Computed values

Zr2CuAl (space group I4/mmm); AM05; density of states within about 0.2 eV of the Fermi level: 0.765 states/eV per atom; mean Fermi velocity: 4.037 10⁵ m/s
Sc3Al3P2O6 (space group C2/m); r²SCAN; formation energy: -2.56 eV/atom
Mg2NF (space group I41/amd), +1% biaxial strain in the (110) plane; PBEsol; calculated smallest direct gap: 2.206 eV
KInC2O6 (space group R-3), +1.6% biaxial strain in the (0001) plane; r²SCAN; volume: 13.3 Å³/atom
Ca4SnGeP4 (space group Cm); r²SCAN; formation energy: -0.93 eV/atom
Ge7Sb (space group R3m); MACE-MPA-0 (machine-learned potential); volume: 21.1 Å³/atom
Mg4HfSnO8 (space group F-43m); MGGAC (remark: doubtful); hole mass (harmonic mean over directions): 1.139 m_e
rock-salt InAs (space group Fm-3m), -1.5% uniaxial strain along [110]; r2SCAN+D3(BJ); density of states within about 0.2 eV of the Fermi level: 0.519 states/eV per atom; mean Fermi velocity: 8.037 10⁵ m/s; energy relative to the unstrained cell: 1.608 meV/atom; uniaxial stress, positive in tension: -1.435 GPa
Cu4S3O (space group I-42m); TPSS; density of states within about 0.2 eV of the Fermi level: 0.426 states/eV per atom
HfTiRuPtSb2 (space group Cc), +1.6% uniaxial strain along [010]; r²SCAN (remark: doubtful); mean electronic relative permittivity: 16.85; long-wavelength refractive index (mean over directions): 4.105
PtGeTe (space group P213); AM05 (remark: doubtful: it includes the strain energy of another functional's geometry); formation energy: -0.46 eV/atom
MnReRh4Al6 (space group I4/mmm); LDA; density of states within about 0.4 eV of the Fermi level: 0.432 states/eV per atom; spin polarisation near the Fermi level: -30.16 %; largest spin moment on one atom: 2.447 μB
Cd7Se4Te3 (space group R3m); LDA; density of states within about 0.4 eV of the Fermi level: 0.342 states/eV per atom
CePdBi (space group P63/mmc), on the lattice of CePdSb; PBEsol (remark: without LO-TO splitting); highest zone-center phonon frequency: 201 cm-1
Ag2ZnSiS2Se2 (space group Fmm2); PBEsol; volume: 21.8 Å³/atom
Si2CGe (space group P3m1); HSE06; formation energy: 0.37 eV/atom
Ba2MnTeO6 (space group Fm-3m), +0.75% biaxial strain in the (001) plane; PBEsol+DMFT (remark: not the ground state); largest lasting moment of a d shell in the paramagnet: 4.808 μB; largest instantaneous moment of a d shell: 4.828 μB
BeCdSe2 (space group Pmc21); PET-OMat-S (machine-learned potential); volume: 22.9 Å³/atom
NaGeCl3 (space group R3c); PET-MAD-S 1.6 (machine-learned potential); formation energy: -1.38 eV/atom
CaCu2SiS4 (space group I-42m); LDA (remark: without LO-TO splitting); highest zone-center phonon frequency: 528 cm-1
ordered Sr0.5Ca0.5ZrO3 (space group Pmc21); r²SCAN; density: 5.032 g/cm³; mean distance to the nearest neighbour: 2.160 Å; lattice constant a: 8.117 Å; lattice constant b: 5.685 Å; lattice constant c: 5.809 Å; mean distance from the Zr site to its 6 nearest neighbours: 2.102 Å
ordered Cd0.5Mg0.5S (space group Pmn21), +2.4% uniaxial strain along [001], other dimensions held; r²SCAN (remark: without LO-TO splitting); highest zone-center phonon frequency: 340 cm-1
La2SnPbO2 (space group P4mm); HSE06; calculated band gap: 0.00 eV
ordered Sc2HfAl0.5In0.5C (space group I4/mmm); rSCAN; density of states within about 0.4 eV of the Fermi level: 0.385 states/eV per atom